rev-vdW-DF2//r2SCAN+rVV10 run on amorphous Si3N4, surface groups: 4.3 NH2/nm² + 4.3 NH/nm², TiI4 adsorbed, 1.16 nm² surface unit cell (remark: not checked against measurements; one patch of a glass that a learned potential made; the slab has a lower form) finished: ΔE_ads for the molecularly adsorbed state (negative = stable) = -1.11 eV
r2SCAN+rVV10 run on a-HfO2 with an OH site density of 6.7 sites/nm², H2O adsorbed on a full inhibitor layer of methoxytrimethylsilane (bound by SiMe3(OMe) + H* → SiC3H9* + CH4O; 2.5 per nm²), 1.19 nm² surface unit cell (remark: this method missed its lab check on layers' densities and losses; one patch of a glass that a learned potential made) finished: ΔE_ads for the molecularly adsorbed state (negative = stable) = -1.02 eV
r2SCAN+rVV10 run on bare Ru(0001), tetrakis(ethylmethylamido)hafnium adsorbed on a full inhibitor layer of 3-hexyne (bound by hexyne → C6H9* + ½ H2; 3.2 per nm²), 1.57 nm² cell (remark: not checked against measurements) finished: ΔE_ads for the molecularly adsorbed state (negative = stable) = -0.85 eV
optB88-vdW//r2SCAN+rVV10 run on clean (110) facet of W, MoOCl4 adsorbed on a full inhibitor layer of (dimethylamino)trimethylsilane (bound by SiMe3(NMe2) → SiC5H14N* + ½ H2; 2.0 per nm²), 1.48 nm² surface unit cell (remark: not checked against measurements; the inhibitors move aside, over an unknown barrier) finished: ΔE_ads for the molecularly adsorbed state (negative = stable) = -4.18 eV
rev-vdW-DF2//r2SCAN+rVV10 run on a-SiO2 with an OH site density of 4.1 sites/nm², GaCl3 adsorbed, 1.45 nm² surface unit cell (remark: not checked against measurements; one patch of a glass that a learned potential made; the slab has a lower form) finished: ΔE_ads for the molecularly adsorbed state (negative = stable) = -1.14 eV
optB88-vdW//r2SCAN+rVV10 run on bare Mo(110), MoCl5 adsorbed on a full inhibitor layer of hexanethiol (bound by HexSH → C6H13* + S* + ½ H2; 2.6 per nm²), 1.54 nm² cell (remark: not checked against measurements; the adsorbed precursor is ionized, so this holds only at about one per cell) finished: ΔE_ads for the molecularly adsorbed state (negative = stable) = -1.90 eV
ωB97M-V//r2SCAN+rVV10 run on a-Ta2O5 with an OH site density of 4.7 sites/nm², bis(ethylcyclopentadienyl)ruthenium adsorbed on a full inhibitor layer of bis(dimethylamino)dimethylsilane (bound by SiMe2(NMe2)2 + H* → SiC4H12N* + C2H7N; 3.1 per nm²), less one molecule per cell,, 1.27 nm² surface unit cell (remark: not checked against measurements; one patch of a glass that a learned potential made; the slab has a lower form) finished: ΔE_ads for the molecularly adsorbed state (negative = stable) = -0.85 eV
ωB97M-V//r2SCAN+rVV10 run on hydroxylated m-ZrO2(-111) with 4.5 bridging OH/nm², dicarbonyl(cyclopentadienyl)(ethyl)ruthenium adsorbed, 1.33 nm² surface unit cell (remark: not checked against measurements) finished: ΔE_ads for the molecularly adsorbed state (negative = stable) = -0.96 eV